First-principles data

- unsupported (011) nanosheet comprising 6 cationic layers of orthorhombic Pca21-HfO2, polar c axis, 1 O²⁻ moved from the negative face to the positive face per 1×2 surface supercell of 74 Å²: HSE06 on r²SCAN+rVV10 geometries (remark: not checked against measurements; the bare film is only metastable) energy of the modified slab minus that of the bare slab, per pair of charges added to the faces -1.926 eV, change in ionization potential relative to the bare film (from the bulk VBM, averaged over both surfaces) -0.07 eV
- cubic Cu (Fm-3m), (111) cleavage through a layer of substitutional Al on Cu sites, 1 Al per 3 primitive in-plane unit cells (planar density 6.03 × 10¹⁴ cm⁻²), electrically neutral cell, fracture plane between layers initially 2.06 Å apart: RPBE on rescaled r²SCAN geometries (remark: not checked against measurements) relaxed cleavage energy (sum over both faces) 2.13 J/m2
- initially bare Ag(100), after adsorbing 24.1 F per nm², 1.33 nm² cell: r²SCAN+rVV10 (remark: a rebuilt layer, which a real surface needn't reach) no. of broken back bonds (whole cell) 92
- [Hf(C6H4O2)2(OH)(H2O)2]⁻ dissolved in water, pentagonal bipyramidal, singlet, ligand bound by 4 phenolic O; ligand, in any protonation state: catecholate: ωB97M-V/SMD//B3LYP-D4 with no outer waters highest occupied molecular orbital (HOMO) energy -7.410 eV, ε_LUMO (orbital may be diffuse) 0.727 eV, ΔE_solv (continuum model) -324.9 kJ/mol, dipole moment μ about the centre of mass 12.61 D
- Se-substituted N dangling bond (two Al and one Ga back-bond) near the interface of Si3N4 grown on the polar faces of Al0.25Ga0.75N, at a depth of 1.0 Å in Al0.25Ga0.75N, measured from interface 2 between its N face (000-1) and Si3N4: hybrid DFT (HSE06) (remark: one site in one model; its depth differs with its charge) net spin moment of the cell at charge +2 0.00 μ_B, d(Se–N), shortest bond of the Se atom, q = +2 1.910 Å, intrinsic atomic orbital charge, Se atom, q = +2 0.20 e
- orthorhombic MoN (Pnma), vacancy-assisted La migration, substituting for Mo, with an Mo vacancy partner, cell setting b < c < a: RPBE on r²SCAN geometries (remark: not checked against measurements; the perfect host can distort, which makes this less sure; a structure wasn't relaxed in its final electronic state; activation energies built on it missed their lab check) activation energy for migration in the [010] direction 3.33 eV, upper bound on the migration barrier within the (100) plane 3.76 eV, upper-bound activation energy for migration in three dimensions 3.95 eV, highest transition-state energy among the impurity hops, referenced to the ground-state impurity–vacancy complex 0.19 eV
- the reactant complex of the gas-phase oxidative addition Rh(EtCp) + CH3OH → RhH(CH3O)(EtCp), triplet: PBE0-D3(BJ)//ωB97X-D3(BJ) (remark: not checked against measurements) H − H(separated reactants) at 298 K -64.4 kJ/mol
- solid Cu(thd)2, molecular crystal, space group P21/c, 2 formula units per primitive cell: r²SCAN+rVV10//rev-vdW-DF2 (remark: the same calculation in rev-vdW-DF2 missed its lab check on differences between like compounds; melting and decomposition are ignored; a very soft mode may overstate the entropy and pressure) common logarithm of the equilibrium vapor pressure in Pa at 25 °C -7.5, common logarithm of the equilibrium vapor pressure in Pa at 125 °C -0.8, common logarithm of the equilibrium vapor pressure in Pa at 175 °C 1.4
- monoclinic As2Te3, Co atom occupying an As lattice site (Co(As)), Wyckoff position 4i, 6-fold coordinated by Te, average bond length 2.88 Å: r²SCAN+rVV10 with HSE06 band edges (remark: this method missed its lab check) stable dopant charge state q (the only one) 0.00 e
- splitting of surface-bound SiH2I2 into surface-bound SiH2I and I on the Ni/Si-terminated (111) face of NiSi already carrying 8.6 CO adsorbates per square nanometer, cell cross-section 1.16 nm^2: rev-vdW-DF2 (remark: not checked against measurements; the surface itself rearranges; it may split as it lands; the layer rearranges into a higher form than its reference, and a lower one may exist) ΔE_rxn (species adsorbed separately) -0.42 eV
- Ir(100) + 0.9 S/nm² (adsorbed on the bare surface), 1.18 nm^2 surface supercell: r²SCAN+rVV10 (remark: from a provisional projection) average ICOHP of the S-Ir bonds for added S coordinated to 4 Ir -2.69 eV, ICOBI bond index of the S–Ir bonds, averaged over added S with Ir coordination number 4 0.42
- HfZrO4 (Pc), C–Sr complex (C(O)–Sr(Hf)), polar orthorhombic phase, Hf and Zr in alternate (001) planes, charge -1, spin 1/2, on the O site with 2 Hf and 1 Zr at a mean 2.11 Å, about C1 symmetry, nucleus: C with 1 O at 1.45 Å, 1 Zr at 2.17 Å, 2 Hf at 2.17 to 2.86 Å and 1 Sr at 2.61 Å, part of the defect and with the most spin: hybrid DFT (HSE06) isotropic ¹³C hyperfine coupling constant 66.5 MHz, dipolar ¹³C hyperfine coupling constant T (A∥ = a_iso + 2T) 64.3 MHz, Voronoi spin population of the atom 0.704 electrons, l = 0 projected spin population in the atom's PAW sphere 0.021 electrons, atomic p spin population ρ_p (PAW sphere) 0.348 electrons
- homogeneous gas-phase protolytic reaction between WOFI3 and HI producing WOI4 and HF: transition-state theory with Eckart tunneling on ωB97M-V//ωB97X-D3(BJ) (remark: this method missed its lab check on rates) log10 k_HPL at 100 °C (k in cm³/molecule/s) -22.6, log10 k_HPL at 200 °C (k in cm³/molecule/s) -20.9, log10 k_HPL at 300 °C (k in cm³/molecule/s) -19.7, log10 k_HPL at 400 °C (k in cm³/molecule/s) -18.9
- unsupported (001) nanosheet comprising 6 cationic layers of orthorhombic Pca21-ZrO2, P ∥ c, 1×2 lateral cell, 2 OH⁻ on the positive end and 2 H⁺ on the negative end, 1 Zr replaced by Ta and 1 O replaced by N per 53 Å² cell, dopants in cation layer 1 counted from the negative face: PBEsol on r²SCAN+rVV10 geometries (remark: not checked against measurements; sensitive to the arrangement of H) change in vacuum-level discontinuity on dopant incorporation (surface with positive polarization charge minus surface with negative polarization charge) -1.11 eV
- H_i in the interfacial region of HfO2 on Si(001), 0.1 Å into the amorphous HfO2 from interface 2, the lower (001) face of Si against HfO2, bonded to 2 Si at charge +1, bonded to 1 Si at charge -1: DFT (r2SCAN) (remark: one site in one model; one charge is only metastable; its rebonding leaves an atom further out short of a bond; the same calculation in HSE06 missed its lab check) (0/-1) charge transition level above the Si VBM -0.01 eV
- amorphous phase of In-Ga-Zn-O with 4:1:1 cation stoichiometry, O atom (bonded to 4 In; 2.81 Å from the defect) at an O vacancy holding one H (charge -1; as H on metal; the missing O was bonded to 3 In and 1 Zn; nearest metals In at 1.9 Å, Zn at 2.2 Å, In at 2.3 Å, In at 2.5 Å and Ga at 3.2 Å): LAK on r²SCAN geometries (remark: such values missed their lab check; a learned potential made the glass; it may ionize in a larger cell; metals trap two of the electrons, and in HSE06 such forms are almost never as stable as charge +1) ¹⁷O quadrupolar coupling constant C_Q 2.91 MHz
- monoclinic ZrO2 (P21/c), Si on Zr's site next to Sr on Zr's site, charge -1, spin 1/2, about C1 symmetry: DD-PBE0 on HSE06 geometries (remark: this charge is never the stable one) sum of O atomic spin populations 1.02 electrons, sum of Si atomic spin populations 0.00 electrons, sum of Sr atomic spin populations 0.01 electrons, sum of Zr atomic spin populations -0.02 electrons
- amorphous gallium zinc oxide with an atomic Ga:Zn ratio of 5:1, Ga atom (with a share of the trapped electrons; neighbours O at 1.84, 1.91 and 1.94 Å; nearest metal Ga at 2.40 Å; 3.2 Å from the defect) at interstitial H (charge -1; as a hydroxyl; nearest metals Ga at 2.5 Å, Ga at 2.8 Å, Ga at 2.8 Å, Ga at 2.8 Å and Zn at 3.2 Å): DFT (r2SCAN) (remark: a learned potential made the glass; metals trap two of the electrons) change in atomic-sphere s occupancy Δn_s (same atom, with the defect minus without) 0.10
- one S atom filling a single Ti vacancy 5.1 Å beneath the Si/Ti-terminated (0001) facet of Ti5Si3, S moves off-site on relaxation: RPBE on rescaled rev-vdW-DF2 geometries (remark: the same calculation in rev-vdW-DF2 missed its lab check on pure metals) E_sub (S from H2S(g) − H2(g), Ti to Ti(s)) 0.84 eV
- wurtzite AlN (P63mc), B on Al's site next to interstitial N, charge +1, Cs symmetry, local vibrational mode: the highest of 2, mainly a stretch of N-N: DFT (r2SCAN) (remark: the ground state's spin is unsure) fractional contribution of the defect's nitrogen atom to the kinetic energy of the mode 0.51, fractional contribution to the kinetic energy of the mode from one nitrogen atom located 1.28 Å from the defect nitrogen 0.49, inclination to the c axis of the motion of the nitrogen atom in the defect 64 °
- reaction SiHCl3* → SiHCl2* + Cl* on Si-terminated IrSi(011) (axes b < a < c) precovered with 7.6 Cl per nm², cell cross-section 1.57 nm^2: harmonic transition-state theory on rev-vdW-DF2 (remark: this method missed its lab check on clean surfaces' barriers; the layer rearranges into a higher form than its reference, and a lower one may exist; may be too fast, as any rise to the separated fragments isn't counted) base-10 logarithm of the forward reaction rate constant in s⁻¹ at 200 °C -6.1, base-10 logarithm of the forward reaction rate constant in s⁻¹ at 300 °C -3.0, base-10 logarithm of the forward reaction rate constant in s⁻¹ at 400 °C -0.9, base-10 logarithm of the reaction probability per incident gas molecule at 300 °C, if not blocked by the layer -16.6
- reaction HI* → H* + I* on Rh(111) precovered with 1.3 hfac per nm², 1.57 nm² cell, hfac: hexafluoroacetylacetonate: r²SCAN+rVV10//rev-vdW-DF2 (remark: not checked against measurements; the slab's lower magnetic state isn't used) ΔE_rxn (species adsorbed separately) -2.05 eV
- amorphous phase of In-Ga-Zn-O with 1:1:2 cation stoichiometry, Zn atom (bonded to 4 O; 3.43 Å from the defect) at an O vacancy (charge 0; the missing O was bonded to 2 In and 2 Zn; nearest metals Zn at 1.6 Å, In at 1.9 Å, In at 2.4 Å, Zn at 2.6 Å and Ga at 3.3 Å): LAK on r²SCAN geometries (remark: such values missed their lab check; a learned potential made the glass) zinc-67 quadrupolar coupling C_Q -23.9 MHz
- gaseous Cr(CO)4(SMe2), name: tetracarbonyl(dimethyl sulfide)chromium: ωB97M-V//ωB97X-D3(BJ) (remark: not checked against measurements; far from the other functionals; the double hybrid and the other functionals disagree; a ground state's spin is unsure) adiabatic IE 6.63 eV
- Ba-doped, O-deficient tetragonal Hf0.5Zr0.5O2 (P42/nmc) with Ba on 6.25% of cation sites and compensating vacancies on 3.12% of O sites, 0% biaxial strain relative to the polar phase's (111) plane, lowest-energy orientation for this phase, one Hf15Zr15Ba2O62 SQS cell: r²SCAN+rVV10 (remark: the tetragonal cell is distorted, and is tetragonal only on average) mean atomic charge of Ba from Bader analysis 1.55 e, mean atomic charge of Hf from Bader analysis 2.72 e, mean atomic charge of Zr from Bader analysis 2.69 e, mean atomic charge of O from Bader analysis -1.36 e
- one Ga atom on free-standing monolayer 1T-HfSe2 with two Se vacancies, one in each face and as close as they can be: RPBE on r²SCAN+rVV10 geometries (remark: the same calculation in r2SCAN+rVV10 missed its lab check; may not be converged; the empty opening is metastable) relative energy of the permeation transition state (reference: isolated atom) -1.47 eV, energy relative to an adatom on the pristine sheet at the transition state for passing through 0.32 eV
- Janus monolayer SiGeSe2 of SnS type with Si–Se in the top sublayer and Ge–Se in the bottom sublayer, polar shift rotated to zigzag, polar-phase lattice parameters: DFT (LDA) (remark: not checked against measurements; the gap closes, so it's sensitive to the k-mesh) energy difference ΔE relative to the polar phase 38.35 meV per 4-atom cell
- surface reaction H2(ad) → 2 H(ad) on Mo(110) with coadsorbed NH (12.5 nm⁻²), cell cross-section 1.12 nm^2: rev-vdW-DF2 (remark: this method missed its lab check on clean surfaces' barriers) E_a from the adsorbed reactant 0.04 eV, reverse reaction barrier with respect to separately adsorbed products 0.74 eV, transition-state energy referenced to the vapour-phase reactant -0.06 eV
- zinc-blende InP (F-43m), He migration by the interstitial mechanism, path: the lowest for long-range travel, charge 0: DFT-PBEsol activation barrier for hopping 0.49 eV
- Zr at the coincidence interface of Cu(111) with Al-terminated wurtzite AlN(0001), one solute atom per 0.72 nm², matched at 13:9 surface cells, rotated by 13.9°, AlN strained by -2.2% and -2.2%: RPBE (remark: not checked against measurements; an idealized interface, with no sites tried inside the AlN) minimum segregation energy over all sites, relative to a substitutional site in bulk Cu (negative if bound) -0.42 eV
- hexagonal TaN (P-6m2), vacancy-assisted Sc migration, substituting for Ta, as a complex with a vacant Ta site: PBEsol on r²SCAN geometries (remark: not checked against measurements; activation energies built on it missed their lab check) migration barrier within the (001) plane 3.85 eV, upper-bound activation energy for migration in three dimensions 4.15 eV, highest transition-state energy among the impurity hops, referenced to the ground-state impurity–vacancy complex 2.08 eV
- silicon-rich hydrogenated amorphous silicon nitride (SiN:H) with 13% H (modelled as Si52N56H16), reaction Si-Si + HCl → Si-Cl + H-Si of one molecule with one Si-Si bond, at one 2.43 Å bond picked for a low transition state, with the attacked Si bonded to 3 N and 1 Si, and the leaving Si to 1 H, 2 N and 1 Si at angles of 106°, 110° and 117° to the bond: r²SCAN on r²SCAN+rVV10 geometries (remark: the same calculation in r2SCAN+rVV10 missed its lab check on reaction energies; the glass is a bond-switching model; other bonds change too; the attacked bond doesn't fully break) reaction energy relative to the gas-phase molecule and the pristine glass (negative = exothermic) 0.50 eV